amorphous indium zinc oxide with an atomic In:Zn ratio of 5:1, O atom (bonded to 3 In; 2.98 Å from the defect) at an O vacancy with one H 3.7 Å away (charge -1; as H on metal; the missing O was bonded to 3 In; the metals nearest to the vacant site are In at 1.9 Å, In at 2.0 Å, In at 2.4 Å, In at 2.7 Å and Zn at 4.0 Å)
functional: LAK on r2SCAN geometries
remark: such values missed their lab check; a learned potential made the glass; the structure isn't a minimum in HSE06; it may ionize in a larger cell; metals trap two of the electrons, and in HSE06 such forms are almost never as stable as charge +1; the sign means little, as η is near 1
quadrupole coupling C_Q of ¹⁷O: -3.93 MHz

adsorbed Pt monomer on ML 1T-PtS<sub>2</sub>
functional: transition-state theory on PBEsol with r2SCAN+rVV10's prefactor
remark: the same calculation in r2SCAN+rVV10 missed its lab check on barriers; only a scale, as the barrier is under 3 kT
rate per path of hopping in the easiest direction (250 °C): 2.3e+11 s⁻¹
rate per path of hopping in the easiest direction (400 °C): 3.8e+11 s⁻¹

surface reaction Si<sub>3</sub>H<sub>8</sub>* → SiH<sub>3</sub>SiHSiH<sub>3</sub>* + H* over IrSi(011), Si-terminated, axes b < a < c, with a preadsorbed F density of 5.1 per nm², 1.57 nm² of surface per periodic cell
functional: optB88-vdW//rev-vdW-DF2
remark: the same calculation in rev-vdW-DF2 missed its lab check on clean surfaces' barriers; a bond is so stretched that an adsorbate may be little more than its pieces; an adsorbed state may be short-lived; the saddle is mainly another motion than the bond's breaking
reverse activation barrier from the separately adsorbed products: 1.52 eV

hydroxylated monoclinic ZrO2(-111), with 2.3 terminal OH, 2.3 bridging OH and 2.3 H2O per nm², reaction O-H* + TiCl4 → O-TiCl3* + HCl (first ligand exchange), 1.33 nm² cell
functional: RPBE//r2SCAN+rVV10
remark: r2SCAN+rVV10 missed its lab check on barriers; a lower path may exist; other bonds change too
activation barrier (from the adsorbed state): 0.55 eV
transition-state energy (relative to the separated reactants): 0.69 eV
reverse barrier (from an intermediate): 0.76 eV
overall barrier (largest rise from any state to a later one, desorption included): 0.69 eV

AuAl2 (Fm-3m), Ge on Al's site
functional: PBEsol on r2SCAN geometries
remark: not checked against measurements
solution energy (against bulk Ge and bulk Al): 0.82 eV

4H-SiC, Si-site Mg complexed with a Si antisite on the C site (Mg<sub>Si</sub>–Si<sub>C</sub>), 4H polytype, charge -1, spin 1/2, on the quasi-cubic site of C and the quasi-cubic site of Si, about C3v symmetry, nucleus: Si with 4 C at 1.90 to 1.91 Å, 3.26 Å from the atom with the most spin
functional: DFT-HSE06
remark: the isotropic part lacks core polarization
isotropic ²⁹Si hyperfine coupling a: -24.7 MHz
axial ²⁹Si hyperfine coupling b (A∥ = a + 2b): -0.25 MHz

wurtzite CdSe (P63mc) with Ga on 2.78% of the Cd sites (4.9×10²⁰ cm⁻³), periodic array of neutral dopants, at the undoped r2SCAN+rVV10 lattice, no spin-orbit coupling
functional: TASK on r2SCAN geometries
remark: the same calculation in HSE06 missed its lab check
Fermi level above the valence band edge: 2.841 eV
rise of the absorption edge: 0.885 eV

bilayer GaSe-type In<sub>2</sub>SeTe, AbbA BccB stacking, top layer flipped relative to the bottom one so that Se faces Se, top layer Se-In-In-Te from the bottom, stacking written from the bottom layer up, anion sites capitalized
functional: rev-vdW-DF2
remark: not checked against measurements; sensitive to the choice of valence shells
interlayer spacing between the facing atomic planes: 2.920 Å

pristine (111) facet of Ni, ordered monolayer of the phosphonic acid C8H19O3P (R-PO(OH)2 → RPO3H* + ½ H2, R = octyl)
functional: optB88-vdW on rev-vdW-DF2 geometries
remark: this kind of calculation missed its lab check
packing density with the lowest energy per molecule (out of 3.21, 3.85 and 4.81): 4.81 molecules/nm²

MgZn3Se4 (P-43m), Sr on Mg's site, an ordered alloy
functional: DFT-HSE06
distance from the Sr atom to its nearest neighbour, Se (charge +2): 2.89 Å
displacement of the Sr atom from the lattice site (charge +2): 1.80 Å
distance from the Sr atom to its nearest neighbour, Se (charge 0): 2.86 Å
displacement of the Sr atom from the lattice site (charge 0): 0.04 Å

the product complex of the gas-phase ligand exchange WH3(O)Cl + AlH3 → WH4(O) + AlH2Cl, singlet
functional: ωB97X-D3(BJ)
entropy at 298 K and 1 bar relative to the separated reactants: -155.0 J/(mol K)
W-Al distance (additional bond between the two reactants): 2.73 Å
W-Al Mayer bond order (additional bond between the two reactants): 0.24
W-H distance (additional bond between the two reactants): 1.81 Å
W-H Mayer bond order (additional bond between the two reactants): 0.62
O-Al distance (additional bond between the two reactants): 1.85 Å

a bilayer of SnSSe (Se-Sn-S from the bottom) on GaSe in AbbA BcA stacking, sites lettered from the bottom, anions in capitals, strained to a common lattice
functional: optB86b-vdW
remark: not checked against measurements; sensitive to the choice of valence shells
interlayer spacing between the facing atomic planes: 3.159 Å

clean InP(110), reaction Sb(CH3)3(g) → Sb(CH3)2* + CH3* (dissociative adsorption; Sb(CH3)2 goes to the P atom and CH3 to the In atom) at two bonded surface atoms (bare In and bare P), 1.47 nm² cell
functional: r2SCAN+rVV10
remark: this method missed its lab check on barriers; a higher saddle may lie on the way
activation barrier (from the adsorbed state): 1.92 eV
transition-state energy (relative to the separated reactants): 0.81 eV
reverse barrier: 2.05 eV

elementary step SiCl<sub>2</sub>* → SiCl* + Cl* on the Si termination of Mo<sub>3</sub>Si(110) at 14.8 nm⁻² F precoverage, 1.35 nm² of surface per periodic cell
functional: optB88-vdW//rev-vdW-DF2
remark: the same calculation in rev-vdW-DF2 missed its lab check on clean surfaces' barriers; the layer has a lower arrangement that the search missed; the barrier may be too high, as the path starts above the reactants' lowest state; the surface itself rearranges; counts from the reactant's rearranged layer; the top may be too high, as its layer is in a higher form than the reactant's; may include a further rebuilding of the surface; any barrier to entering the layer is left out; only an estimate, as no saddle converged
energy of the transition state relative to the gas-phase reactant: -0.32 eV

gaseous tert-butylamine (tBuNH2), N atom (bonded to 2 H and C), isolated molecule
functional: all-electron r2SCAN ΔSCF on r2SCAN+rVV10 geometries
core-level N 1s binding-energy shift (relative to N bonded to 3 H in gaseous NH3): -0.98 eV

GaAs (F-43m), Ge_Ga at the Ga core of the 90° Shockley partial dislocation, Burgers vector 1/6⟨112⟩, line along ⟨110⟩, glide plane (111), core structure: glide set, with the double-period reconstruction, one defect per 16.0 Å of line
functional: HSE06 on r2SCAN geometries
remark: the same calculation in r2SCAN missed its lab check in Si; includes the potential of a charged line, which depends on the cell
binding energy to the dislocation (positive if they attract, Fermi level 0.45 eV above the valence band): 0.85 eV
binding energy to the dislocation (positive if they attract, Fermi level 1.19 eV above the valence band): 0.85 eV

amorphous In-Ga-Zn oxide (In:Ga:Zn = 3:1:1), Ga atom (neighbours O at 1.88, 1.99, 2.03 and 2.06 Å; H at 1.58 Å; nearest metal Zn at 2.92 Å; 1.58 Å from the defect) at an O vacancy holding one H (charge +1; as H on metal; the missing O was bonded to 1 In and 2 Ga; nearest metals Ga at 1.9 Å, Ga at 2.2 Å, In at 2.8 Å, In at 3.4 Å and In at 3.5 Å)
functional: DFT-r2SCAN
remark: not checked against measurements; a learned potential made the glass; without the cell's charged background, about 0.2 eV higher per unit of positive charge; with the core hole its sign may differ
initial-state Ga 1s binding-energy shift (relative to its element's mean in the defect-free film): -0.21 eV
initial-state Ga 1s binding-energy shift (relative to the same atom without the defect): 0.05 eV

the gas-phase dissociative electron attachment e⁻ + PCl2(hmds) → PCl2 + hmds⁻, hmds: bis(trimethylsilyl)amido
functional: ωB97M-V//ωB97X-D3(BJ)
remark: not checked against measurements
thermochemical threshold energy at 0 K: 1.11 eV

one Se atom on free-standing monolayer 1H-WSe2 with two Se vacancies, one in each face and as close as they can be, at the transition state for passing through
functional: r2SCAN+rVV10
remark: bonds of the sheet break open; changing places with one of the sheet's atoms may be far easier
harmonic wavenumber of the guest with the sheet held still (highest mode): 294 cm-1
harmonic wavenumber of the guest with the sheet held still (2nd highest mode): 293 cm-1

W(CH<sub>3</sub>)<sub>6</sub>* dissociation to W(CH<sub>2</sub>)(CH<sub>3</sub>)<sub>5</sub>* + H* over H-precovered (7.2 nm⁻²), Si-terminated tetragonal WSi<sub>2</sub>(112), 1.24 nm² of surface per periodic cell
functional: RPBE//rev-vdW-DF2
remark: any barrier to entering the layer is left out; only an estimate, as no saddle converged
energy of the transition state relative to the gas-phase reactant: 1.45 eV

CH<sub>3</sub>CH<sub>2</sub>CH<sub>3</sub>* dissociation to CH<sub>3</sub>CHCH<sub>3</sub>* and H* on NiSi(010) with mixed Ni/Si termination (indexed with b < a < c)
functional: RPBE//rev-vdW-DF2
remark: the reactant is unbound in this method, so this means little
activation barrier from the adsorbed reactant: 1.54 eV

pristine (111) facet of Pd, ordered monolayer of the carboxylic acid C19H38O2 (R-COOH → RCOO* + ½ H2, R = octadecyl), grafting density 4.36 molecules/nm², 2 per simulation cell
functional: BEEF-vdW on rev-vdW-DF2 geometries
remark: not checked against measurements; r2SCAN+rVV10's magnetism here may be an artefact
reaction energy per molecule (from the uncoated surface and the gas, negative if favourable): -1.13 eV
work function of the uncoated surface: 5.47 eV

pristine Al(111) after an uptake of 21.8 O atoms nm⁻², recoil ejection of AlO from the surface, outward normal recoil on the AlO moiety as a whole, bridging ligands shared with neighbours included, surface coordination 4 Al-Al/3 Al-O/2 O-Al, Al 0.66 Å down from the highest atom, 0.83 nm² surface cell, 0 K
functional: DFT-r2SCAN
remark: this method missed its lab check on differences between elements' cohesive energies
frozen-atom removal energy (to take neutral AlO far away with every atom frozen): 13.48 eV

quartz (SiO<sub>2</sub>) (P3<sub>2</sub>21), Si-site B complexed with the Li interstitial (B<sub>Si</sub>–Li<sub>i</sub>), charge -1, spin 1/2, about C1 symmetry, nucleus: O with 2 Si at 1.60 to 1.75 Å and 1 Li at 2.09 Å, 1.75 Å from the atom with the most spin
functional: r2SCAN on HSE06 geometries
remark: this charge is never the stable one
quadrupole coupling eQVzz/h of ¹⁷O: -4.51 MHz
net spin on the atom (in its Voronoi cell): 0.113 electrons